At the HSE06 level, a nearest-neighbor Ga_Al–Y_Al pair in alpha-Al2O3 (charge +1, spin 1/2, about C1 symmetry, nucleus: Y with 8 O at 2.07 to 3.07 Å, part of the defect, 4.24 Å from the atom with the most spin) (remark: the isotropic part lacks core polarization) shows a smallest-magnitude principal value of the ⁸⁹Y hyperfine tensor of -3.38 MHz, an yttrium-89 principal hyperfine coupling of intermediate magnitude of -3.41 MHz and a ⁸⁹Y principal hyperfine coupling constant (largest in magnitude) of -9.37 MHz.